Calculated properties

crystal; space group; system; method; remark; E_form [eV]
Cu₇Sn; Fm3̄m; neutral Cu vacancy (V_Cu) (next to 10 Cu and 2 Sn), Sn-rich case, periodic cell with 32 atoms; DFT-HSE06; doubtful: it includes the strain energy of another functional's geometry; 0.71
Ag₆Cu; R3̄; neutral Cu antisite on the Ag site (Cu_Ag), Cu-rich case, periodic cell with 28 atoms; DFT-r2SCAN; -; 0.40
Ti₃VO₈; Immm; neutral interstitial O (Oᵢ), 36-atom cell, chemical potentials of the pure elements; optB88-vdW; doubtful: it includes the strain energy of another functional's geometry; 0.58
Mg₆RhIn₂; P31m; neutral Rh antisite on the In site (Rh_In), 54-atom cell, chemical potentials of the pure elements; vdW-DF2; doubtful: it includes the strain energy of another functional's geometry; -1.41
CaPd₂Ag₄; I4/mmm; neutral interstitial Ag (Agᵢ), 28-atom cell, chemical potentials of the pure elements; optPBE-vdW; -; 2.45
Mg₂Rh₂Si; P4/mbm; neutral Rh vacancy (V_Rh), 40-atom cell, chemical potentials of the pure elements; optB88-vdW; doubtful: it includes the strain energy of another functional's geometry; 1.92
Cd₅STe₄; Cm; neutral Te antisite on the Cd site (Te_Cd) (site 3 of 5), 30-atom cell, chemical potentials of the pure elements; DFT (LDA); doubtful: it includes the strain energy of another functional's geometry; 1.71
MgHfTi₂O₇; C2; neutral O vacancy (V_O) (site 3 of 4), 33-atom cell, chemical potentials of the pure elements; MS-PBEl; doubtful: it includes the strain energy of another functional's geometry; 5.63